Calculated properties

r²SCAN+rVV10 gives Ga2GeSbAs in Imm2 a net magnetic moment of 0.00 μB/atom.